{"compound": "adsorbed Al(CH₃) on NiAl(110) (mixed Al/Ni termination, CH precoverage 6.4 nm⁻²)", "system": "supercell area of 0.94 nm²", "method": "r2SCAN+rVV10//rev-vdW-DF2", "remark": "the same calculation in rev-vdW-DF2 missed its lab check on clean surfaces; the layer has a lower arrangement that the search missed", "formation energy referenced to solid Al and gas-phase CH₄ and H₂ [eV]": -0.58, "shift in adsorption energy vs. the clean surface (positive if weaker) [eV]": -0.19}